Computed values

HSE06 run on monoclinic HfO2 (P21/c), Sc on Hf's site next to interstitial Cu, charge -1, spin 1/2, about C1 symmetry, nucleus: Hf with 7 O at 2.03 to 2.28 Å, 4.35 Å from the atom with the most spin (remark: hardly checked against measurements for such a metal; this charge is never the stable one; the orbital term is left out, and may be large; the isotropic part lacks core polarization) finished: smallest-magnitude principal value of the ¹⁷⁷Hf hyperfine tensor = 40.3 MHz, intermediate-magnitude principal value of the ¹⁷⁷Hf hyperfine tensor = 41.1 MHz, principal component of A(¹⁷⁷Hf) with the largest absolute value = 44.3 MHz